Calculated properties

a-SiO₂ (4.1 OH/nm²), reaction O-H* + HfCl4 → O-HfCl3* + HCl at a full inhibitor layer of 1,2,4-triazole (bound by triazole + OH* → C2H2N3* + H2O; 3.4 per nm²), 1.45 nm² cell, gas at 10 Pa; transition-state theory on HSE06-D3(BJ)//r2SCAN+rVV10 (remark: not checked against measurements; one patch of a glass that a learned potential made; the slab has a lower form; with estimated vibrations); log10 of the rate constant from the adsorbed state in s⁻¹ at 250 °C -11.4